Within r²SCAN, Sb substituting for As in CaYNi2As2 in P-3m1 (25% Sb) is found to have a D(E) averaged from about 0.4 eV below to about 0.4 eV above EF of 0.558 states/eV per atom.
Sn substituting for Zn in AuCu3Zn4 in P4/mmm (1 in 16) was studied in r²SCAN, where its D(E) averaged from about 0.4 eV below to about 0.4 eV above EF equals 0.234 states/eV per atom.
Within optPBE-vdW, the Sn_Sb defect (site 2 of 2) in GeSbF5 in #1 (1 out of 4) is found to have a net spin magnetization integrated over the cell of 0.999 μB and a max. atomic spin moment ms of 0.445 μB.
InAl2N3 in #44 was studied in HSE06, where its calculated band gap Eg equals 2.98 eV.